| crystal | space group | system | theory | remark | density of states within about 0.2 eV of the Fermi level [states/eV per atom] |
|---|---|---|---|---|---|
| NiAs-type PtSn | P63/mmc | (11-20) surface, 6.2 Å film | revPBE | - | 0.411 |
| monoclinic ordered Na0.5Li0.5Ga4 | C2/m | - | DFT-PBEsol | - | 0.208 |
| (0001) trigonal WCoAl surface | P3112 | 8.5-Å-thick slab | DFT-PBEsol | - | 0.706 |
| (0001) rhombohedral Bi surface | - | 15.5-Å-thick slab | DFT-r2SCAN | - | 0.099 |
| (110) body-centered cubic Mo surface | - | 11.0-Å-thick slab | DFT-PBE | - | 0.808 |
| (11-20) rhombohedral TiTaSi2 surface | R-3m | 7.2-Å-thick slab | rev-vdW-DF2 | - | 0.797 |
| (001) orthorhombic CsSi surface | Cmcm | 9.7-Å-thick slab | AM05 | - | 0.674 |
| orthorhombic CaBi2 | Cmcm | - | DFT (LDA) | doubtful | 0.402 |